Calculated properties

Within PBE, AgIn (P-6m2) (on the lattice of AgAl) is found to have a density of states within about 0.2 eV of the Fermi level of 0.204 states/eV per atom and a mean Fermi velocity of 12.09 10⁵ m/s. intermetallic Ag₂CoBi (Fm-3m) (same cell size and shape as Ag₂CoSn) was studied in PBE, where its mean distance to the nearest neighbour equals 2.846 Å and its mean distance from the Bi site to its 8 nearest neighbours equals 2.846 Å.